Computed values

Calculations on the reaction Ir(CH2CHCHCH2)(Cp)* + O* → Ir(cyclo[CCHCHCHCH])(CH2CHCHCH2)* + OH* on Ir(100) with RPBE//rev-vdW-DF2 (remark: this method puts whole depositions too far uphill; an adsorbate's ring lies on the surface, and has nearly left its metal) yield a reaction energy at infinite separation of the adsorbed species of -3.40 eV.
With optB88-vdW//rev-vdW-DF2, we obtain for *ZrHBr3 + *H → *ZrBr3 + *H2 on ZrAl3(110) (D0₂₃, Al-terminated) (remark: this method puts whole depositions too far uphill) a reaction energy at infinite separation of the adsorbed species of 1.02 eV.
Calculations on SiBr$_3$CH$_3$* → SiBr$_3$* + CH$_3$* on HfSi(210) (Si-term., b < c < a) with rev-vdW-DF2 (remark: not checked against measurements) yield a reaction energy at infinite separation of the adsorbed species of -0.89 eV.
With HSE06-D3(BJ)//r2SCAN+rVV10, we obtain for the reaction O-H* + SiH3(NiPr2) → O-SiH3* + HNiPr2 (first ligand exchange) on 4H-SiC(0001), with one OH on each top Si atom (0.98 nm² cell) (remark: not checked against measurements; on the hexagonally stacked one of this polytype's two terraces; the by-product is still bonded) a reaction energy ΔE, separated reactants → adsorbed products (before desorption) of -0.37 eV.
Calculations on the reaction B-C + CH3OH → B-OCH3 + H-C of one molecule with one B-C bond in amorphous SiBCN with 8% H (modelled as Si28B24N54C8H10) (at one 1.6 Å bond picked as typical, with the attacked B bonded to 2 N and 1 C, and the leaving C to 4 B at angles of 108°, 118° and 119° to the bond) with r2SCAN+rVV10 (remark: this method missed its lab check on reaction energies; the glass is a bond-switching model; this glass's gap and easiest reactions may be those of defects) yield a ΔE$_{rxn}$ (vs. free molecule + empty glass, negative = favourable) of 0.67 eV.
With optB88-vdW//rev-vdW-DF2, we obtain for the surface step Al(CH$_3$)$_3$(ads) → Al(CH$_3$)$_2$(ads) + CH$_3$(ads) on Al/Sc-terminated Al$_3$Sc(111) with a preadsorbed I coverage of 5.2 nm⁻² (surface cell area 1.16 nm²) (remark: this method puts whole depositions too far uphill; the layer rearranges into a higher form than its reference, and a lower one may exist) a reaction energy at infinite separation of the adsorbed species of -0.14 eV.
Calculations on the dissociation of adsorbed CH$_2$CO into adsorbed CHCO and H on Cu(111) with optB88-vdW//rev-vdW-DF2 (remark: not checked against measurements) yield a reaction energy at infinite separation of the adsorbed species of -0.03 eV.
Calculations on the formation of SiI* and iPr-amd* from SiIN(C(CH$_3$)(NCH(CH$_3$)$_2$))(CH(CH$_3$)$_2$)* on the CoSi$_2$(110) surface terminated by Co and Si atoms (iPr-amd: N,N'-diisopropylacetamidinate) with RPBE//rev-vdW-DF2 (remark: not checked against measurements) yield a reaction energy at infinite separation of the adsorbed species of -0.96 eV.